Simulation summary

GGA-PBEsol gives structurally amorphous Ir35Al65 (melt-and-quench method) (remark: a learned potential made the glass) a separation of the closest pair of Ir atoms of 2.70 Å, a shortest Ir–Al distance of 2.34 Å and a separation of the closest pair of Al atoms of 2.51 Å.